Computed values

InAl2NAs2 in Imm2 | HSE | theoretical band gap: 0.80 eV
MoGeO2 in R-3m, [11-20] axis strained uniaxially by -1% | WC | theoretical band gap: 0.00 eV
cubic perovskite KTaO3, +2.4% shear deformation between [001] and [110] | HSE | theoretical band gap: 3.52 eV; vs lab value: unstrained KTaO3 (Pm-3m): band gap = 3.4 eV
Ca3ZnO in Pm-3m | HSE | theoretical band gap: 0.00 eV
Ti2Si3C5 in I-4m2 | HSE | theoretical band gap: 1.07 eV
ZnSe in P42/mnm | HSE | theoretical band gap: 2.57 eV; vs lab value: ZnSe (zincblende, F-43m): band gap = 2.67 eV
CsCaLaBr6 in P312 | WC | theoretical band gap: 4.10 eV
InMnGaF6 in P312, +3% equibiaxial strain in (0001), other strain components zero | r²SCAN (remark: doubtful: two programs disagree under PBEsol) | theoretical band gap: 3.22 eV